Ni3Al7 (space group Im-3m) / r2SCAN / crystallographic density Dx 4.22 g/cc / formation energy ΔEcp relative to the most competing phases 34 meV per atom / cohesion energy 4.36 eV atom⁻¹ / electronic density of states at the Fermi level N(EF) 0.26 per eV per atom
Hg2NI (space group P6_3/mmc) / r2SCAN+D4 / crystallographic density Dx 7.95 g/cc / formation energy ΔEcp relative to the most competing phases 377 meV per atom
wurtzite BeO (space group P63mc) / PBE / crystallographic density Dx 2.96 g/cc / formation energy ΔEcp relative to the most competing phases -2735 meV per atom / cohesion energy 6.16 eV atom⁻¹ [observed: density 3000 kg/m³, or 3 g/cm³ (300 K), cohesive energy 1183.1 kJ/mol, or 6.131 eV per atom (298 K, enthalpy of atomisation at 298.15 K)]
tetragonal RbCrF3 perovskite / r2SCAN+U / crystallographic density Dx 4.21 g/cc
Ba6PbGe2 (space group P-62m) / r2SCAN+rVV10 / crystallographic density Dx 5.42 g/cc / formation energy ΔEcp relative to the most competing phases 46 meV per atom / cohesion energy 3.37 eV atom⁻¹ / electronic density of states at the Fermi level N(EF) 0.02 per eV per atom
rubidium germanium iodide (RbGeI3) (space group Pna2_1) / r2SCAN+rVV10 / crystallographic density Dx 4.40 g/cc / formation energy ΔEcp relative to the most competing phases 9 meV per atom / cohesion energy 2.73 eV atom⁻¹
Rb3Mo2Cl9 (space group R3m) / r2SCAN+rVV10 / crystallographic density Dx 3.46 g/cc / formation energy ΔEcp relative to the most competing phases 6 meV per atom / cohesion energy 3.66 eV atom⁻¹
CsPd3Bi5 (space group P6/mmm) / r2SCAN / crystallographic density Dx 8.81 g/cc / formation energy ΔEcp relative to the most competing phases 20 meV per atom / cohesion energy 3.01 eV atom⁻¹ / electronic density of states at the Fermi level N(EF) 0.37 per eV per atom